Calculated properties

formula & system & functional & remark & result \\
\hline
Mg3 cluster adsorbed on clean AlN(10$\bar{1}$0) & lowest form found, unreacted with the surface & PBEsol & the same calculation in r2SCAN+rVV10 missed its lab check & binding energy per atom relative to isolated adatoms (positive = bound) 0.02 eV; formation energy per atom with respect to bulk metal 0.26 eV; cohesive energy per atom of the adsorbed cluster, including its bonding to the surface, vs. free atoms (positive = bound) 1.46 eV \\
3-atom Pd cluster on the Pt(111) surface & lowest form found, unreacted with the surface & PBEsol & the same calculation in r2SCAN+rVV10 missed its lab check & binding energy per atom relative to isolated adatoms (positive = bound) 0.20 eV; reaction energy for cluster(N) → cluster(N−1) + isolated adatom, all adsorbed 0.41 eV; formation energy per atom with respect to bulk metal 0.58 eV; cohesive energy per atom of the adsorbed cluster, including its bonding to the surface, vs. free atoms (positive = bound) 3.87 eV \\
W3 cluster adsorbed on clean GaAs(110) & lowest form found, including any reaction with the surface & rev-vdW-DF2 & the same calculation in r2SCAN+rVV10 missed its lab check; may include a change of the surface itself; an atom lies within the surface; it reacts with the surface, and a lower structure may well be missing & binding energy per atom relative to isolated adatoms (positive = bound) 0.75 eV \\
Mg2 cluster adsorbed on clean TiN(100) & lowest form found, unreacted with the surface & RPBE & the same calculation in r2SCAN+rVV10 missed its lab check & binding energy per atom relative to isolated adatoms (positive = bound) 0.24 eV; reaction energy for cluster(N) → cluster(N−1) + isolated adatom, all adsorbed 0.48 eV; formation energy per atom with respect to bulk metal 0.85 eV; cohesive energy per atom of the adsorbed cluster, including its bonding to the surface, vs. free atoms (positive = bound) 0.48 eV \\
2-atom Mg cluster on β-Si$_{3}$N$_{4}$(10$\bar{1}$0) with 4.5 NH$_{2}$ and 4.5 NH per nm² & lowest form found, unreacted with the surface & r²SCAN+rVV10 & this method missed its lab check & binding energy per atom relative to isolated adatoms (positive = bound) 0.14 eV; reaction energy for cluster(N) → cluster(N−1) + isolated adatom, all adsorbed 0.28 eV; formation energy per atom with respect to bulk metal 1.32 eV; cohesive energy per atom of the adsorbed cluster, including its bonding to the surface, vs. free atoms (positive = bound) 0.50 eV \\
supported Zn cluster (4 atoms) on clean TiO$_{2}$(110) in the rutile structure & lowest form found, unreacted with the surface & rev-vdW-DF2 & the same calculation in r2SCAN+rVV10 missed its lab check; depends on the slab's thickness; the flat form isn't level & binding energy per atom relative to isolated adatoms (positive = bound) 0.39 eV; reaction energy for cluster(N) → cluster(N−1) + isolated adatom, all adsorbed 0.33 eV; formation energy per atom with respect to bulk metal 0.42 eV; cohesive energy per atom of the adsorbed cluster, including its bonding to the surface, vs. free atoms (positive = bound) 0.68 eV; E$_{frag}$ (2 + 2 atoms, fragments adsorbed) 0.82 eV \\
supported Sb_4 cluster on 1L SnS$_{2}$ (1T polytype) & lowest form found, unreacted with the surface & PBEsol & the same calculation in r2SCAN+rVV10 missed its lab check; a cluster changed between flat and heaped in this method; the flat form isn't level & binding energy per atom relative to isolated adatoms (positive = bound) 1.13 eV; reaction energy for cluster(N) → cluster(N−1) + isolated adatom, all adsorbed 1.78 eV; cohesive energy per atom of the adsorbed cluster, including its bonding to the surface, vs. free atoms (positive = bound) 2.68 eV; E$_{frag}$ (2 + 2 atoms, fragments adsorbed) 2.51 eV \\
a 6-atom Ti cluster on bare monoclinic HfO2(-111) & lowest form found, unreacted with the surface & PBEsol & the same calculation in r2SCAN+rVV10 missed its lab check; rests on an intact structure that is metastable against reacting with the surface & binding energy per atom relative to isolated adatoms (positive = bound) 1.53 eV; reaction energy for cluster(N) → cluster(N−1) + isolated adatom, all adsorbed 2.58 eV; formation energy per atom with respect to bulk metal 1.11 eV; cohesive energy per atom of the adsorbed cluster, including its bonding to the surface, vs. free atoms (positive = bound) 4.71 eV; E$_{frag}$ (4 + 2 atoms, fragments adsorbed) 2.85 eV; E$_{frag}$ (3 + 3 atoms, fragments adsorbed) 2.24 eV \\
5-atom Zn cluster on the Mo(110) surface & lowest form found, unreacted with the surface & r²SCAN+rVV10 & this method missed its lab check & binding energy per atom relative to isolated adatoms (positive = bound) 0.24 eV; reaction energy for cluster(N) → cluster(N−1) + isolated adatom, all adsorbed 0.40 eV; formation energy per atom with respect to bulk metal -0.47 eV; cohesive energy per atom of the adsorbed cluster, including its bonding to the surface, vs. free atoms (positive = bound) 2.15 eV; E$_{frag}$ (3 + 2 atoms, fragments adsorbed) 0.48 eV \\
a 3-atom Bi cluster on Ag(111) & lowest form found, unreacted with the surface & PBEsol & the same calculation in r2SCAN+rVV10 missed its lab check & binding energy per atom relative to isolated adatoms (positive = bound) 0.44 eV; reaction energy for cluster(N) → cluster(N−1) + isolated adatom, all adsorbed 0.89 eV; cohesive energy per atom of the adsorbed cluster, including its bonding to the surface, vs. free atoms (positive = bound) 3.24 eV \\
a 3-atom Nb cluster on bare Si(100), with buckled dimers (p(2×2)) & lowest form found, unreacted with the surface & rev-vdW-DF2 & the same calculation in r2SCAN+rVV10 missed its lab check; may include a change of the surface itself; an atom lies within the surface; the intact adatom is only metastable; a much lower form may have been missed; rests on an intact structure that is metastable against reacting with the surface; the flat form isn't level & binding energy per atom relative to isolated adatoms (positive = bound) 0.26 eV; reaction energy for cluster(N) → cluster(N−1) + isolated adatom, all adsorbed 0.97 eV \\
Ni_n cluster (n = 6) on a clean wurtzite ZnO(10$\bar{1}$0) slab & lowest form found, unreacted with the surface & HSE06+D3(BJ)//r²SCAN+rVV10 & the same calculation in r2SCAN+rVV10 missed its lab check; the intact adatom is only metastable & binding energy per atom relative to isolated adatoms (positive = bound) 0.74 eV \\
2-atom Pt cluster on the Rh(111) surface & lowest form found, unreacted with the surface & RPBE & the same calculation in r2SCAN+rVV10 missed its lab check & binding energy per atom relative to isolated adatoms (positive = bound) 0.14 eV; reaction energy for cluster(N) → cluster(N−1) + isolated adatom, all adsorbed 0.29 eV; formation energy per atom with respect to bulk metal 0.63 eV; cohesive energy per atom of the adsorbed cluster, including its bonding to the surface, vs. free atoms (positive = bound) 4.19 eV \\
a 6-atom Mn cluster on Cu(100) & lowest form found, unreacted with the surface & r²SCAN+rVV10 & this method missed its lab check; a larger cell may hold a lower, longer shape & binding energy per atom relative to isolated adatoms (positive = bound) 0.33 eV; reaction energy for cluster(N) → cluster(N−1) + isolated adatom, all adsorbed 0.55 eV; cohesive energy per atom of the adsorbed cluster, including its bonding to the surface, vs. free atoms (positive = bound) 3.15 eV; E$_{frag}$ (4 + 2 atoms, fragments adsorbed) 0.65 eV; E$_{frag}$ (3 + 3 atoms, fragments adsorbed) 0.77 eV \\
Mn_3 cluster on α-cristobalite SiO$_{2}$(101) functionalized with F at 4.9 per nm² & lowest form found, unreacted with the surface & rev-vdW-DF2 & the same calculation in r2SCAN+rVV10 missed its lab check & binding energy per atom relative to isolated adatoms (positive = bound) 0.91 eV; cohesive energy per atom of the adsorbed cluster, including its bonding to the surface, vs. free atoms (positive = bound) 1.04 eV \\
6-atom Fe cluster on bare W-terminated WC(0001) & lowest form found, unreacted with the surface & r²SCAN+rVV10 & this method missed its lab check; a larger cell may hold a lower, longer shape & binding energy per atom relative to isolated adatoms (positive = bound) 0.24 eV; reaction energy for cluster(N) → cluster(N−1) + isolated adatom, all adsorbed 0.41 eV; formation energy per atom with respect to bulk metal 0.33 eV; cohesive energy per atom of the adsorbed cluster, including its bonding to the surface, vs. free atoms (positive = bound) 4.55 eV; E$_{frag}$ (4 + 2 atoms, fragments adsorbed) 0.61 eV; E$_{frag}$ (3 + 3 atoms, fragments adsorbed) 0.46 eV \\